Calculated properties

r²SCAN gives AlZnCsP<sub>2</sub> (C2/m) an electron effective mass m* of 0.37 m_e.
v2-sregTM gives ZnLaMg<sub>2</sub>As<sub>3</sub> (P6<sub>3</sub>/mmc) an electron effective mass m* of 0.45 m_e.
GGA-PBEsol gives AlRuKH<sub>6</sub> (P312) an electron effective mass m* of 0.89 m_e.
rev-vdW-DF2 gives ordered Ga<sub>0.5</sub>Al<sub>0.5</sub>Te (P-6m2) an electron effective mass m* of 0.43 m_e.
GGA-PBEsol gives Pb<sub>2</sub>HfSrO<sub>6</sub> (F-43m) an electron effective mass m* of 0.36 m_e.
GGA-PBEsol gives Li<sub>5</sub>NI<sub>2</sub> (Immm) (using the Li<sub>5</sub>NBr<sub>2</sub> cell parameters) an electron effective mass m* of 0.38 m_e.
rev-vdW-DF2 gives ruthenium tetroxide (C2/c) (under an applied pressure of 2 GPa) an electron effective mass m* of 2.58 m_e.
GGA-PBEsol predicts that CsSe3 (P-1) (+1.6% uniaxial strain along [001]) has an electron effective mass m* of 0.84 m_e.
TASK predicts that AlGaY<sub>2</sub>N<sub>4</sub> (C2/m) (uniaxial [010] strain of +1%, laterally clamped) (remark: doubtful) has an electron effective mass m* of 0.39 m_e.
rVV10 predicts that C<sub>6</sub>H<sub>14</sub>P<sub>4</sub>O<sub>4</sub>Te<sub>2</sub> (P-1) has an electron effective mass m* of 0.85 m_e.
r²SCAN+D3(BJ)-ATM predicts that C<sub>24</sub>H<sub>20</sub>Si (P-42<sub>1</sub>c) ((110)-plane biaxial strain: +1%) has an electron effective mass m* of 1.94 m_e.
GGA-PBEsol predicts that InScY<sub>2</sub>N<sub>4</sub> (Cmmm) has an electron effective mass m* of 0.25 m_e.